Relaxed structures from a DFT study of the aqueous cleavage of the Ge-O bond of Ge(OH)3-OGe(OH)3 (a cluster model of GeO2) by HF with H3O⁺; 3 further explicit waters, its parts already together

They can include metastable forms and fragments. Learned potentials proposed many of the starting structures.

The reactants' complex (1 F, 2 Ge, 16 H and 11 O atoms, charge +1, singlet), relaxed in B3LYP-D4 in a continuum of water:
30
pbc="F F F"
O -2.774 0.867 0.64
Ge -2.008 -0.129 -0.636
O -2.875 -0.216 -2.18
O -1.85 -1.82 -0.177
O -0.495 0.73 -0.927
Ge 1.14 0.649 -0.268
O 1.088 1.643 1.201
O 1.58 -0.996 0.265
O 2.28 1.372 -1.406
F 1.264 -1.124 -2.609
O -0.319 -1.656 2.143
O 3.356 1.798 2.564
O -0.922 0.803 2.583
O -0.811 -1.127 -3.89
H -3.652 0.545 0.911
H -3.197 0.647 -2.492
H -1.39 -1.914 0.69
H 1.956 1.694 1.701
H 1.583 -1.608 -0.494
H 2.331 0.838 -2.218
H -0.715 -0.203 2.535
H -0.731 -0.559 -4.674
H 0.496 -1.565 1.592
H -0.125 -2.303 2.839
H 3.816 0.943 2.59
H 3.991 2.405 2.151
H -0.12 1.237 2.112
H -1.705 0.935 1.966
H 0.393 -1.105 -3.124
H -1.585 -0.781 -3.389
